r²SCAN run on In5Al3N8 (Pm), oxygen dopant on a nitrogen site (ON) (site 1 of 6), 1 in 16 finished: lattice constant a = 5.422 Å, lattice constant b = 6.738 Å, unit-cell edge length c = 5.912 Å, average distance from the impurity site to the 4 nearest atoms = 2.170 Å, per-atom volume change ΔV/V_0 = 0.628 %